PET-OMat-S (machine-learned potential) run on ScNb2Mn3 (No. 123) finished: polycrystalline shear modulus in the Voigt-Reuss-Hill approximation = 62.47 GPa, VRH Young's modulus = 164.1 GPa, single-crystal elastic constant C11 = 279.1 GPa, single-crystal elastic constant C12 = 88.30 GPa, single-crystal elastic constant C13 = 79.39 GPa, single-crystal elastic constant C33 = 267.6 GPa
PET-OMAD-S (machine-learned potential) run on NiAs-type NiTe finished: polycrystalline shear modulus in the Voigt-Reuss-Hill approximation = 36.38 GPa, VRH Young's modulus = 98.09 GPa, single-crystal elastic constant C11 = 161.5 GPa, single-crystal elastic constant C12 = 85.52 GPa, single-crystal elastic constant C13 = 82.50 GPa, single-crystal elastic constant C33 = 146.1 GPa
PET-OMat-S (machine-learned potential) run on Ti3IrGa5 (No. 189) finished: polycrystalline shear modulus in the Voigt-Reuss-Hill approximation = 51.25 GPa, VRH Young's modulus = 134.6 GPa, single-crystal elastic constant C11 = 174.5 GPa, single-crystal elastic constant C12 = 79.88 GPa, single-crystal elastic constant C13 = 103.3 GPa, single-crystal elastic constant C33 = 157.2 GPa
PET-MAD-S 1.6 (machine-learned potential) run on HfZrCN (I41md) finished: polycrystalline shear modulus in the Voigt-Reuss-Hill approximation = 161.2 GPa, VRH Young's modulus = 384.3 GPa, single-crystal elastic constant C11 = 493.7 GPa, single-crystal elastic constant C12 = 72.47 GPa, single-crystal elastic constant C13 = 67.75 GPa, single-crystal elastic constant C33 = 468.5 GPa
PET-OMat-S (machine-learned potential) run on Sc3In3SnGe2Al3 (No. 2) finished: polycrystalline shear modulus in the Voigt-Reuss-Hill approximation = 26.46 GPa, VRH Young's modulus = 70.57 GPa, highest zone-center phonon frequency of the computed cell = 247.9 cm^-1, mixing enthalpy with respect to Pmmm ScInSnAl and Pmmm ScInGeAl = 6.270 meV atom⁻¹, Poisson's ratio (Voigt–Reuss–Hill average) = 0.334, longitudinal sound speed in the polycrystalline material = 4.352 km/s
PBEsol run on K2Sn2Se5O (No. 1) (remark: doubtful: it relaxed to a cell whose proportions differ from the given one's by over 8%) finished: polycrystalline shear modulus in the Voigt-Reuss-Hill approximation = 6.75 GPa, VRH Young's modulus = 17.51 GPa, Poisson's ratio (Voigt–Reuss–Hill average) = 0.296, longitudinal sound speed in the polycrystalline material = 2.400 km/s, speed of sound (shear waves, polycrystal) = 1.291 km/s
PET-OMAD-S+D3(BJ) (machine-learned potential) run on MgCdZn2O4 (No. 25) finished: polycrystalline shear modulus in the Voigt-Reuss-Hill approximation = 31.34 GPa, VRH Young's modulus = 87.02 GPa, Poisson's ratio (Voigt–Reuss–Hill average) = 0.388, longitudinal sound speed in the polycrystalline material = 5.590 km/s, speed of sound (shear waves, polycrystal) = 2.388 km/s, Debye temperature (elastic) = 346.1 K
PET-OMAD-S (machine-learned potential) run on ReIr5 (Cmmm) finished: polycrystalline shear modulus in the Voigt-Reuss-Hill approximation = 228.0 GPa, VRH Young's modulus = 565.0 GPa, Poisson's ratio (Voigt–Reuss–Hill average) = 0.239, longitudinal sound speed in the polycrystalline material = 5.435 km/s, speed of sound (shear waves, polycrystal) = 3.183 km/s, Debye temperature (elastic) = 434.8 K
PBEsol run on In2Ga2AlAs5 (I-4m2) finished: polycrystalline shear modulus in the Voigt-Reuss-Hill approximation = 34.32 GPa, VRH Young's modulus = 87.27 GPa, single-crystal elastic constant C11 = 116.3 GPa, single-crystal elastic constant C12 = 26.20 GPa, single-crystal elastic constant C13 = 48.20 GPa
PET-MAD-S 1.6 (machine-learned potential) run on Al6P3As2Sb (No. 25) finished: polycrystalline shear modulus in the Voigt-Reuss-Hill approximation = 40.00 GPa, VRH Young's modulus = 100.7 GPa, Poisson's ratio (Voigt–Reuss–Hill average) = 0.259, hardness (Vickers, empirical estimate) = 6.041 GPa, longitudinal sound speed in the polycrystalline material = 6.188 km/s, speed of sound (shear waves, polycrystal) = 3.529 km/s
Stillinger-Weber (force field) run on Hg3ZnSTe3 (No. 38) finished: polycrystalline shear modulus in the Voigt-Reuss-Hill approximation = 14.90 GPa, VRH Young's modulus = 40.57 GPa, highest zone-center phonon frequency of the computed cell = 383.7 cm^-1, Poisson's ratio (Voigt–Reuss–Hill average) = 0.361, longitudinal sound speed in the polycrystalline material = 3.012 km/s, speed of sound (shear waves, polycrystal) = 1.403 km/s
PET-MAD-S 1.6 (machine-learned potential) run on SrLaGa4 (No. 119) finished: polycrystalline shear modulus in the Voigt-Reuss-Hill approximation = 32.74 GPa, VRH Young's modulus = 81.39 GPa, single-crystal elastic constant C11 = 85.16 GPa, single-crystal elastic constant C12 = 42.23 GPa, single-crystal elastic constant C13 = 25.88 GPa, single-crystal elastic constant C33 = 117.5 GPa
PET-OMat-S (machine-learned potential) run on MnCr7 (No. 139) finished: polycrystalline shear modulus in the Voigt-Reuss-Hill approximation = 115.2 GPa, VRH Young's modulus = 286.0 GPa, single-crystal elastic constant C11 = 330.2 GPa, single-crystal elastic constant C12 = 137.5 GPa, single-crystal elastic constant C13 = 84.35 GPa, single-crystal elastic constant C33 = 385.8 GPa
MACE-MPA-0 (machine-learned potential) run on Y5AlSb6 (R3) finished: polycrystalline shear modulus in the Voigt-Reuss-Hill approximation = 16.85 GPa, VRH Young's modulus = 45.35 GPa, single-crystal elastic constant C11 = 81.13 GPa, single-crystal elastic constant C12 = 57.40 GPa, single-crystal elastic constant C13 = 16.49 GPa, single-crystal elastic constant C33 = 99.76 GPa
SevenNet-l3i5 (machine-learned potential) run on Ba2CrO4 (No. 139) finished: polycrystalline shear modulus in the Voigt-Reuss-Hill approximation = 34.10 GPa, VRH Young's modulus = 88.88 GPa, single-crystal elastic constant C11 = 111.7 GPa, single-crystal elastic constant C12 = 86.54 GPa, single-crystal elastic constant C13 = 44.52 GPa, single-crystal elastic constant C33 = 110.2 GPa
GFN1-xTB (tight binding) run on Ga5NAs4 (No. 119) finished: polycrystalline shear modulus in the Voigt-Reuss-Hill approximation = 31.07 GPa, VRH Young's modulus = 79.90 GPa, single-crystal elastic constant C11 = 116.4 GPa, single-crystal elastic constant C12 = 29.71 GPa, single-crystal elastic constant C13 = 45.17 GPa, single-crystal elastic constant C33 = 87.98 GPa
r2SCAN run on HgCu2SiS2Se2 (No. 42) finished: polycrystalline shear modulus in the Voigt-Reuss-Hill approximation = 27.05 GPa, VRH Young's modulus = 72.01 GPa, Poisson's ratio (Voigt–Reuss–Hill average) = 0.331, longitudinal sound speed in the polycrystalline material = 4.317 km/s, speed of sound (shear waves, polycrystal) = 2.169 km/s
MACE-MPA-0 (machine-learned potential) run on NaSr2InI2Br4 (No. 1) finished: polycrystalline shear modulus in the Voigt-Reuss-Hill approximation = 5.13 GPa, VRH Young's modulus = 13.90 GPa, highest zone-center phonon frequency of the computed cell = 132.8 cm^-1, mixing enthalpy with respect to R3 NaSr2InBr6 and R3 NaSr2InI6 = 6.227 meV atom⁻¹, Poisson's ratio (Voigt–Reuss–Hill average) = 0.354, longitudinal sound speed in the polycrystalline material = 2.511 km/s
PET-OMat-S (machine-learned potential) run on La2AgCu (No. 123) finished: polycrystalline shear modulus in the Voigt-Reuss-Hill approximation = 18.61 GPa, VRH Young's modulus = 49.69 GPa, single-crystal elastic constant C11 = 75.90 GPa, single-crystal elastic constant C12 = 38.92 GPa, single-crystal elastic constant C13 = 38.15 GPa, single-crystal elastic constant C33 = 70.27 GPa
BLYP run on BaLuO6I (No. 149) finished: polycrystalline shear modulus in the Voigt-Reuss-Hill approximation = 29.94 GPa, VRH Young's modulus = 78.51 GPa, single-crystal elastic constant C11 = 146.8 GPa, single-crystal elastic constant C12 = 76.84 GPa, single-crystal elastic constant C13 = 40.81 GPa
PET-OMat-S (machine-learned potential) run on MgCd2Ge3As6 (No. 5) finished: polycrystalline shear modulus in the Voigt-Reuss-Hill approximation = 21.10 GPa, VRH Young's modulus = 55.33 GPa, highest zone-center phonon frequency of the computed cell = 295.9 cm^-1, Poisson's ratio (Voigt–Reuss–Hill average) = 0.311, longitudinal sound speed in the polycrystalline material = 3.991 km/s, speed of sound (shear waves, polycrystal) = 2.090 km/s
PBEsol run on SrW2O6 (C2/m) finished: polycrystalline shear modulus in the Voigt-Reuss-Hill approximation = 48.40 GPa, VRH Young's modulus = 126.6 GPa, Poisson's ratio (Voigt–Reuss–Hill average) = 0.308, longitudinal sound speed in the polycrystalline material = 4.875 km/s, speed of sound (shear waves, polycrystal) = 2.568 km/s
SevenNet-0 (machine-learned potential) run on Pt2RhZn (No. 25) finished: polycrystalline shear modulus in the Voigt-Reuss-Hill approximation = 42.63 GPa, VRH Young's modulus = 119.3 GPa, Poisson's ratio (Voigt–Reuss–Hill average) = 0.399, longitudinal sound speed in the polycrystalline material = 4.038 km/s, speed of sound (shear waves, polycrystal) = 1.656 km/s, Debye temperature (elastic) = 226.7 K
PET-OMAD-S (machine-learned potential) run on Sr2PdAgN (No. 123) finished: polycrystalline shear modulus in the Voigt-Reuss-Hill approximation = 32.60 GPa, VRH Young's modulus = 83.47 GPa, single-crystal elastic constant C11 = 107.5 GPa, single-crystal elastic constant C12 = 19.64 GPa, single-crystal elastic constant C13 = 36.44 GPa, single-crystal elastic constant C33 = 201.6 GPa